r2SCAN meta-GGA predicts that ZrCu5 (F-43m) has an average volume per atom of 13.2 A^3/atom. r2SCAN meta-GGA predicts that the (100) surface of MgTe (Fm-3m) has a VBM depth below vacuum of 5.17 eV. r2SCAN meta-GGA gives La4As3S (Cmmm) a magnetization M of 0.00 μB per atom. r²SCAN+rVV10 gives ScTe2 (0001) (P-3m1) a surface energy per unit area of 0.20 J m⁻². Boltzmann equation in r²SCAN predicts that CaTiGeO5 (C2/c) has a proportion of κL due to wave-like phonon tunnelling at 300 K (Boltzmann equation, r2SCAN) of 36.06 %, an anisotropy factor κ_lat(max)/κ_lat(min) at T = 300 K from the BTE with the r2SCAN meta-GGA of 1.41, a lowest directional κL at 300 K (r2SCAN, phonon BTE) of 2.10 W/mK, an average frequency-normalised phonon linewidth at 300 K (Boltzmann transport, r2SCAN) of 6.42 %, a lattice thermal conductivity (κxx + κyy + κzz)/3 at 300 K (r2SCAN, BTE) of 2.59 W/mK and an average lattice thermal conductivity at 300 K for a grain size of 20 nm (r2SCAN) of 2.26 W/mK. r²SCAN+rVV10 gives Cu3TaTe3S (02-21) (R3m) (remark: may be polar) a surface energy per unit area of 0.76 J m⁻². self-consistent phonons (a learned potential corrected by r²SCAN, on DFT's structure as the potential relaxed it when warm) gives Sc3GaN2 (P6_3/mmc) (temperature: 300) a SCPH lowest static phonon frequency of the superlattice at 300 K with an interatomic potential corrected to the r2SCAN level of 38 1/cm, a lowest static phonon frequency among unit-cell-doubling modes at 300 K from SCPH using an r²SCAN-corrected interatomic potential of 38 1/cm, a lowest static optical phonon frequency at Γ (SCPH, r²SCAN-corrected potential, 300 K) of 67 1/cm, a degree of anharmonicity at 300 K with zero-point vibrations included (SCPH, ML potential corrected to r2SCAN) of 0.18, a SCPH volume V at T = 300 K with an interatomic potential corrected to the r2SCAN level of 14.40 A^3/atom and a SCPH lattice vibrational free energy at 300 K (r2SCAN-corrected machine-learned force field) of 27.8 meV atom⁻¹. HSE06 hybrid DFT gives BaCa2RhO5 (Immm) a calculated Eg (direct) of 1.62 eV and a calculated band gap with SOC of 1.62 eV. r²SCAN+rVV10 gives the (10-13) surface of K3BrCl2 (P-3m1) a surface energy per unit area of 0.28 J m⁻². r2SCAN meta-GGA predicts that Ti4Ga2CN (P-3m1) has an average volume per atom of 13.3 A^3/atom. the Bethe-Salpeter equation for an X-ray absorption spectrum (on r²SCAN's bands) predicts that luzonite-type InGa3P4 (P-43m) has a BSE absorption cross-section at the first P K-edge peak of 0.34 Mb. r2SCAN meta-GGA predicts that Ti4Mn3Pt (Pmmm) has a largest local moment of 1.31 Bohr magnetons, a Js of 0.09 T and an absolute spin polarisation at the Fermi level of 66 %. r2SCAN meta-GGA gives TiNb5C5 (Cm) a ΔHf of -0.77 eV/atom. r²SCAN+rVV10 with independent particles and HSE06's gap predicts that InAlSe3 (P6_1) has a polarization anisotropy of the absorption onset of 0.09 eV, a high-frequency dielectric constant ε∞ in the independent-particle approximation of 6.33, a theoretical maximum solar cell efficiency for a film 500 nm thick of 6.8 % and an optical absorption coefficient α at 589 nm of 0.00 per μm. Boltzmann equation in r²SCAN+rVV10 gives CuSnIrS4 (Imma) an anisotropy factor κ_lat(max)/κ_lat(min) at T = 300 K from the BTE with the r2SCAN meta-GGA of 1.18, a lowest directional κL at 300 K (r2SCAN, phonon BTE) of 9.04 W/mK, a mean phonon Γ/ω (r2SCAN+vdW, 300 K) of 1.0 % and a lattice thermal conductivity (κxx + κyy + κzz)/3 at 300 K (r2SCAN, BTE) of 9.63 W/mK. r²SCAN+rVV10 predicts that In2Ga (I4/mcm) has a ΔHf of 0.04 eV/atom. Boltzmann equation in r²SCAN predicts that MgMnTe2 (P-4m2) has a proportion of κL due to wave-like phonon tunnelling at 300 K (Boltzmann equation, r2SCAN) of 0.40 % and an average frequency-normalised phonon linewidth at 300 K (Boltzmann transport, r2SCAN) of 0.99 %. linear response in r²SCAN predicts that TiIn3 (I4/mmm) has a λep (r2SCAN, with any SOC correction) of 0.21. DFT (PBEsol) gives BiGaTeO6 (11-22) (P312) a surface energy per unit area of 0.88 J m⁻². r2SCAN meta-GGA gives the (20-21) surface of Hf2SnN MAX phase (P63/mmc) a surface energy per unit area of 1.40 J m⁻². r2SCAN meta-GGA gives Ruddlesden-Popper Sr2MoO4 (100) a surface energy per unit area of 1.15 J m⁻². B3LYP gives Zn2GeS4 (I-42m) a calculated band gap of 3.58 eV. r2SCAN meta-GGA gives TaAl2 (012) (Pnma) a surface energy per unit area of 1.90 J m⁻². r2SCAN meta-GGA gives HfIn (R-3m) a magnetization M of 0.00 μB per atom. linear response in r²SCAN predicts that Zr2GaN (P6_3/mmc) has a λ of 0.47. r2SCAN meta-GGA predicts that K2CaP2O6 (R-3m) has an average volume per atom of 15.1 A^3/atom. r²SCAN+rVV10 predicts that double perovskite Sr2LuBiO6 has a magnetization M of 0.00 μB per atom. strained cells' stresses (r²SCAN) gives Na2SiSe3 (Cmc2_1) a longitudinal elastic modulus (AMSET input) of 39 GPa. HSE06 hybrid DFT predicts that MgCd2Te3 (Cc) has a calculated Eg (direct) of 2.08 eV. a photodiode's simulation (drift-diffusion, with HSE06's gap and AMSET on r²SCAN's bands) predicts that BaGa2Se4 (Cccm) has a photodiode f_3dB of 6.34 GHz, a bandwidth × quantum efficiency of 6.34 GHz, a saturation photocurrent density of 470.1 A/cm² and a quantum efficiency η at λ = 213 nm of 100 %. the Boltzmann equation for a metal (r²SCAN, scaled by Ziman's formula, with PBEsol's spin-orbit correction) gives Hf2ZrGaC (Cmcm) a r2SCAN Ziman electron-phonon resistivity at 77 K, SOC-corrected where applicable of 4.82 μΩ·cm. r2SCAN meta-GGA predicts that Ag2GaAlO4 (C2/m) has a density of 6.80 g/cm3, a formation energy with respect to competing phases of 7 meV atom⁻¹ and an E_coh of 4.74 eV/atom.